Re2 Ta1 Ti1 (Fm-3m, cubic) by r²SCAN, Reuss's bound at 300 K => bulk modulus in the Reuss approximation at T = 300 K from the r2SCAN meta-GGA 265 GPa